GGA-PBEsol gives monoclinic Ga4 O7 Sr1 in C2/c (-0.75% uniaxial strain parallel to [010]) (remark: without LO-TO splitting) a maximum zone-center phonon frequency (no LO-TO splitting) of 804 1/cm.
vdW-DF2 gives monoclinic Ba1 O4 in C2/c a N(E) within ~0.4 eV of E_F of 1.271 states/eV per atom.